First-principles data

According to HSE06 hybrid DFT, Pb3MgS2Se2 in R3m has a calculated band gap of 0.77 eV. At the r2SCAN0+SOC level, InGaAl4N3P3 in Cm (-3% uniaxial strain along [100]) shows a calculated band gap of 2.24 eV.